rev-vdW-DF2 predicts that the decomposition of adsorbed RuCl₂(CO)₃ to adsorbed RuCl₂(CO)₂ and CO over the ruthenium (0001) surface with 7.9 preadsorbed CO per square nanometer (simulation cell of 1.02 nm² in the surface plane) has a Ru-C separation at the saddle point for the dissociating bond of 2.58 angstrom, a magnitude of the imaginary frequency at the transition state in the rigid-slab approximation of 139 cm^-1, a q_Bader(ads) at the TS of -1.18 e and a zero-point energy correction to the forward activation energy of -0.06 eV.